Calculated properties

ZrB₂ in P6/mmm, Cl bound to the B vacancy, Cl coordination: 3 B + 6 Zr by DFT (r2SCAN) -> shortest Cl-B distance 2.18 Å, shortest Cl-Zr distance 2.59 Å, distance of Cl from the nearest ideal B site (a vacated one) 0.00 Å